Simulation summary

Task: estimate the DFT (r2SCAN) result for ScHf₄In₅ (space group P4/mmm).
Answer: In 5p PDOS per atom integrated over occupied states 2.3 and mean energy of the filled indium 5p states measured from the Fermi level -3.06 eV

Q: What does hybrid DFT (HSE06) give for CsLaGeSe₄ (space group P2₁)?
A: The calculated electronic band gap is 2.57 eV.

Task: estimate the hybrid DFT (HSE06) result for Sr₂Pa(SH)S₄ (space group Cmc2₁).
Answer: calculated minimum direct band gap 2.52 eV, calculated band gap including spin-orbit coupling 2.42 eV and calculated SOC-corrected minimum direct gap 2.48 eV

Task: estimate the DFT (r2SCAN) result for V11Ge8 (space group Pnma).
Answer: single-crystal elastic constant C44 90.1 GPa, single-crystal elastic constant C55 99.8 GPa and single-crystal elastic constant C66 94.6 GPa

Task: estimate the DFT (r2SCAN) result for Hf₂N₂S (space group Immm).
Answer: band-gap shift per unit pressure -1.3 meV/GPa, calculated V(dE_g/dV) 0.18 eV, calculated V(∂E_g^dir/∂V) 0.18 eV and bulk modulus of elasticity 141 GPa

Q: What does r²SCAN+U+rVV10 give for TlNiRuCl₆ (space group P312)?
A: The magnetic moment is 0.00 μ_B/atom.

Task: estimate the DFT (r2SCAN) result for Ca₃Cu₄Sn₄ (space group C2/m).
Answer: nearest-neighbour bond length d(Cu–Sn) 2.53 angstrom and nearest-neighbour bond length d(Ca–Cu) 3.06 angstrom

Q: What does DFT (r2SCAN) give for PaTc2Al (space group P4/mmm)?
A: The volume is 16.9 Å³/atom.

Task: estimate the DFT (r2SCAN) result for SrCaAgGe (space group F4̄3m).
Answer: Ag 4d PDOS per atom integrated over occupied states 9.9, mean energy of the filled silver 4d states measured from the Fermi level -4.71 eV, Ge 4s PDOS per atom integrated over occupied states 1.7, mean energy of the filled germanium 4s states measured from the Fermi level -7.70 eV, Ge 4p PDOS per atom integrated over occupied states 4.0 and mean energy of the filled germanium 4p states measured from the Fermi level -1.22 eV

Task: estimate the hybrid DFT (HSE06) result for C₁₇H₁₇BrClNO₃ (space group P1̄).
Answer: calculated minimum direct band gap 3.76 eV and calculated band gap including spin-orbit coupling 3.73 eV

Task: estimate the r²SCAN+rVV10 shifted to the HSE06 gap result for BaCl2 (space group P-62m).
Answer: direct optical absorption onset E_onset at 1 μm⁻¹ 6.63 eV, calculated absorption edge offset above E_g 0.79 eV, direct optical absorption onset E_onset at 10 μm⁻¹ 7.34 eV, absorption coefficient at 589 nm from direct transitions 0.00 per μm and ideal PCE at 0.5 μm absorber thickness (direct transitions only) 0.0 %

Task: estimate the DFT (r2SCAN) result for LiScC (space group F4̄3m).
Answer: electron effective mass m_n* (density of states) 1.8 m0, effective density of states in the conduction band at 300 K 6.1e+19 per cm³, energy of the next conduction band above the lowest one 3.24 eV, valence-band hole effective mass 1.4 m0, hole DOS effective mass 5.4 m0 and effective density of states in the valence band at 300 K 3.2e+20 per cm³